Within r²SCAN, an O atom (bonded to 2 In, 1 Ga and 1 Zn; 3.06 Å from the defect) at interstitial H (charge -1; as a hydroxyl; nearest metals Ga at 2.4 Å, In at 2.5 Å, In at 2.6 Å, In at 2.8 Å and Ga at 3.0 Å) in amorphous InGaZnO4 with a low mass density of 4.75 g cm⁻³ (remark: not checked against measurements; a learned potential made the glass; it may ionize in a larger cell; metals trap two of the electrons, and in HSE06 such forms are almost never as stable as charge +1; without the cell's charged background, about 0.2 eV higher per unit of positive charge; with the core hole its sign may differ) is found to have an initial-state ΔBE(O 1s) vs. the O mean in the defect-free film of -0.27 eV and an initial-state ΔBE(O 1s) vs. the same atom without the defect of -0.40 eV.